Calculated properties

BaAg2SiTeS2Se [Cm] was studied in HSE (remark: doubtful: it includes the strain energy of another functional's geometry), where its E_mix (ref. BaAg₂SiS₃Se and BaAg₂SiTe₃Se, both Cm) equals 17.23 meV atom⁻¹.